Simulation summary

1. H₃P₅O₉ (space group P1̄, no. 2): DFT (r2SCAN) formation energy -1.63 eV per atom
2. Sr₂CaCd₂As₂Se₂ (space group R3̄m, no. 166): r²SCAN+rVV10 formation energy -1.47 eV per atom
3. Ba₃ZrIr₂O₉ (space group P6₃/mmc, no. 194): DFT (r2SCAN) formation energy -2.45 eV per atom
4. Sc₃In₂N₂ (space group P3̄m1, no. 164): DFT (r2SCAN) formation energy -1.35 eV per atom
5. AlAsS4 (space group P-42c): DFT (r2SCAN) formation energy -0.52 eV per atom
6. Rh₃Se₈ (space group R3̄, no. 148): DFT (r2SCAN) formation energy -0.46 eV per atom
7. LiAs₃O₈ (space group P2₁/c, no. 14): hybrid DFT (HSE06) formation energy -1.27 eV per atom
8. ScBO₃ (space group C2/c, no. 15): DFT (r2SCAN) formation energy -3.25 eV per atom
9. Zr₃O₃N₂ (space group P1̄, no. 2): DFT (r2SCAN) formation energy -2.88 eV per atom
10. LaAg₅In (space group Pnma, no. 62): DFT (r2SCAN) formation energy -0.25 eV per atom
11. Bi₁₂Ga₁₁BO₄₈ (space group Cmm2, no. 35), NSP calculation: hybrid DFT (HSE06) formation energy -1.14 eV per atom
12. Bi2Sb2Te3 (space group R-3m): r²SCAN+D4 formation energy -0.18 eV per atom
13. Mn₁₃Ge₂I₂₄ (space group P3̄1c, no. 163): r²SCAN+U+rVV10 formation energy -0.68 eV per atom
14. CdNiHf2O7 (space group Cmcm): DFT (r2SCAN) formation energy -2.54 eV per atom
15. Cd4Te3S (space group I-42m): r²SCAN+rVV10 formation energy -0.57 eV per atom
16. Y₂IrAg (space group Fm3̄m, no. 225): DFT (r2SCAN) formation energy -0.63 eV per atom
17. Cs₂₄PdTh₁₂Se₃₅ (space group Cm, no. 8): HSEsol formation energy -1.69 eV per atom
18. CdZn₂O₃ (space group Cc, no. 9): DFT (r2SCAN) formation energy -1.46 eV per atom
19. KTiO₂ (space group R3̄m, no. 166): DFT (r2SCAN) formation energy -2.59 eV per atom
20. NaLiNi₃Ga₅ (space group P4/nmm, no. 129): r²SCAN+rVV10 formation energy -0.29 eV per atom
21. Hf13Ta3N16 (space group Pm-3m): DFT (r2SCAN) formation energy -1.71 eV per atom
22. Na₂AgSb (space group Cmcm, no. 63): DFT (r2SCAN) formation energy -0.45 eV per atom
23. CaMnSiO₅ (space group C2/c, no. 15): DFT (r2SCAN) formation energy -2.81 eV per atom
24. RbLiSn2 (space group P-1): r²SCAN+rVV10 formation energy -0.30 eV per atom